Simulation summary

Task: estimate the DFT-r2SCAN result for the (221) surface of La3Al (space group Pm-3m).
Answer: surface energy σ 0.86 J m-2

Task: estimate the DFT-r2SCAN result for B2 LaIn(211) surface.
Answer: surface energy σ 0.87 J m-2

Q: What does DFT-r2SCAN give for the (101) surface of D022 VAl3 (space group I4/mmm)?
A: The surface energy σ is 2.03 J m-2.

Q: What does DFT-r2SCAN give for the (011) facet of Ca2TiO4 (calcium titanium oxide) (space group P21/c)?
A: The surface energy σ is 0.93 J m-2.